crystal; space group; system; theory; lowest optical phonon at the zone centre (negative if imaginary) [cm⁻¹]
Eu2O2Se; P-3m1; -3% uniaxial strain along [11-20], other dimensions held; SevenNet-l3i5 (machine-learned potential); 90.08